Al₂Ti(111) [No. 225], 7.1-Å-thick slab by EAM (force field) (remark: doubtful: the cells may differ in a second way, such as a distortion that only some of them made, so their differences needn't come from the stated change) → surface energy per unit area -0.02 J/m2
FeB-type TiSi(001), 12.5-Å-thick slab by DFT (PBE) → surface energy per unit area 2.43 J/m2